Simulation summary

| Compound | Symmetry | System | Method | Result |
|---|---|---|---|---|
| SnSi₂P₃ | P4/m | - | HSE06 | theoretical electronic band gap 1.64 eV |
| CdBi₉Ca₄SbO₃₀ | P312 | - | r2SCAN+rVV10 | total magnetic moment per atom 0.00 μ_B/atom |
| Al₃SbTe₃ | Cm | - | r2SCAN+rVV10 | E_form -0.41 eV atom⁻¹ |
| PbB₄O₇ (lead tetraborate) | Pmn2₁ | - | r2SCAN | theoretical minimum vertical gap between the valence and conduction bands 5.47 eV |
| Th₂LaCaN₄ | P2/m | - | r2SCAN | cell volume per atom 17.4 Å3/atom |
| TlBr₂Cl | Pnna | - | r2SCAN+rVV10 | volumetric mass density 5.56 g/cm³; energy relative to competing phases 11 meV per atom; cohesive energy per atom 2.34 eV atom⁻¹ |
| spinel zinc chromite | - | - | r2SCAN | elastic shear modulus 76 GPa; Young's modulus 203 GPa |
| Nb₄N₅ | I4̄m2 | (001) surface, slab: large | RPBE | hydrogen adsorption energy calculated with the RPBE functional -0.94 eV; ΔE_CO* (RPBE) -0.46 eV; ΔE(*H) − ΔE(*CO) (GGA-RPBE) -0.48 eV |